1. Mg3Mn2O5 [I4/mmm, #139]: r²SCAN+U calculated density 4.35 g/cm^3, formation energy with respect to competing phases 23 meV atom⁻¹
2. Cu3InAlBi3 [P-1, #2]: r²SCAN+rVV10 enthalpy of formation -0.1 eV per atom
3. Zr8C5 [R-3m, #166]: r2SCAN enthalpy of formation -0.8 eV per atom
4. ZnSiP2 [P-4m2, #115]: LAK atomic volume 19 Å^3/atom
5. Hf2GeO6 [P-31c]: r2SCAN enthalpy of formation -3.0 eV per atom
6. BaLa2MnO6 [P21, #4]: r²SCAN+U atomic volume 14 Å^3/atom
7. Sr5CoP4 [P-1]: r2SCAN atomic volume 28 Å^3/atom
8. Sc3Co3GaGe2 [P-62m, #189]: r2SCAN calculated density 6.22 g/cm^3, formation energy with respect to competing phases 12 meV atom⁻¹, atomisation energy per atom 4.71 eV per atom, electronic density of states at the Fermi level N(EF) 0.36 per eV per atom
9. Ti2FeRu [Fm-3m, #225]: r2SCAN enthalpy of formation -0.5 eV per atom
10. LiCoNi4Ga2 [R-3m, #166], double counting: fixed, bands: r2scan, kelvin: 600: r²SCAN+DMFT at 600 K with a fixed double counting, paramagnetic DMFT gap in the paramagnetic phase 0.0 eV, largest long-time local moment (z component, paramagnetic DMFT) 1.00 Bohr magnetons, largest DMFT instantaneous on-site magnetic moment (z component) 1.62 Bohr magnetons
11. BaCa2O3 [P1, #1]: r2SCAN magnetic moment 0.0 μB/atom
12. MnAl2O5 [Cmcm]: HSE06 calculated min. direct gap 2.78 eV, calculated density 4.04 g/cm^3, formation energy with respect to competing phases 37 meV atom⁻¹
13. ZrCoPdIn [F-43m, #216]: r2SCAN modulus of rigidity (G) 61 GPa, E 161 GPa
14. MnO [P63/mmc]: r²SCAN+U energy gain ΔE of the lowest spin order identified, collinear or noncollinear, vs. the candidate's own order 0.0 meV per magnetic atom, noncollinear stabilization energy with the crystal structure held fixed 0.0 meV per magnetic atom, stabilisation energy of non-collinear magnetic order with respect to the lowest-energy collinear order 0.0 meV per magnetic atom, stabilisation energy of non-coplanar magnetic order with respect to the lowest-energy planar or collinear order 0.0 meV per magnetic atom, stabilization energy of the lowest collinear or noncollinear state relative to the ferromagnet 82 meV per magnetic atom, magnetisation with non-collinear order allowed 0.00 T
15. CdI2Cl3 [P-1, #2]: G0W0@HSE06 smallest direct quasiparticle gap from G0W0 on top of HSE06 3.25 eV, G0W0 offset of the lowest direct gap above the band gap (HSE06 starting point) 0.00 eV
16. Y2CoTi2N5 [C2/m, #12]: r2SCAN calculated density 5.95 g/cm^3, formation energy with respect to competing phases 27 meV atom⁻¹, atomisation energy per atom 6.20 eV per atom, electronic density of states at the Fermi level N(EF) 0.06 per eV per atom
17. NiMnO3 [P-1, #2]: r2SCAN magnetic moment 0.2 μB/atom [measured: NiMnO3 (ilmenite, R-3): saturation moment per atom = 0.14 μB (approximate, per formula unit)]
18. Fe4CoB3 [I4/mcm, #140], (111) face: PBEsol surface energy γ 3.3 J m⁻²
19. TiAu4 [I4/m, #87], double counting: fixed, bands: pbesol, kelvin: 600: PBEsol+DMFT at 600 K with a fixed double counting smaller of the magnetic-ion shares of the valence and conduction band edge states in DMFT, taken as 0 when no gap exists or a wide band sets it 0.00 %
20. A15 Mo, spin-paired calculation: r2SCAN calculated density 10.03 g/cm^3, atomisation energy per atom 5.52 eV per atom, electronic density of states at the Fermi level N(EF) 0.515 per eV per atom [measured: Mo (Im-3m): cohesive energy = 658 kJ/mol (atomisation enthalpy); Mo (cubic, Im-3m): density = 10.2 g/cm³]
21. tetragonal MnCuAs [P4/nmm], (001) surface: r2SCAN E_vac − EF 3.4 eV
22. Mn3Co2Ge5 [Cmmm, #65]: r2SCAN (remark: the magnetic order is undecided) magnetic moment 0.0 μB/atom
23. BaKr2F6 [C2/m, #12], (111) face: r2SCAN (remark: perhaps lowered by a distortion) surface energy γ 0.2 J m⁻²
24. Nb4SiS8 [F-43m, #216]: r²SCAN+rVV10 atomic volume 19 Å^3/atom